At the DD-PBE0 on HSE06 geometries level, Ta replacing Zr in m-ZrO₂ (charge 0, spin 1/2, about C1 symmetry, nucleus: O with 3 Zr at 2.17 to 2.25 Å and 1 Ta at 2.23 Å, 2.23 Å from the atom with the most spin) shows an isotropic ¹⁷O hyperfine coupling a of 2.35 MHz, an axial ¹⁷O hyperfine coupling b (A∥ = a + 2b) of -1.68 MHz, a quadrupole coupling eQVzz/h of ¹⁷O of -1.42 MHz and a net spin on the atom (in its Voronoi cell) of 0.026 electrons.
According to PBEsol on HSE06 geometries, the C–Li complex (C_O–Liᵢ) in monoclinic HfO₂ [P2₁/c] (charge 0, spin 1/2, on the O site with 4 Hf at a mean 2.20 Å, about C1 symmetry, nucleus: O with 3 Hf at 2.04 to 2.15 Å, 2.9 Å from the atom with the most spin) has an isotropic ¹⁷O hyperfine coupling a of -7.50 MHz, an axial ¹⁷O hyperfine coupling b (A∥ = a + 2b) of -5.13 MHz and a net spin on the atom (in its Voronoi cell) of 0.035 electrons.
At the PBEsol on HSE06 geometries level, the Ca–Zr complex (Ca_Al–Zr_Al) in alpha-Al₂O₃ (charge -1, spin 1/2, about C3 symmetry, nucleus: O with 3 Al at 1.82 to 1.97 Å and 1 Zr at 2.08 Å, 2.08 Å from the atom with the most spin, mean of 3 alike) shows an isotropic ¹⁷O hyperfine coupling a of 1.87 MHz, an axial ¹⁷O hyperfine coupling b (A∥ = a + 2b) of -2.86 MHz and a net spin on the atom (in its Voronoi cell) of 0.038 electrons.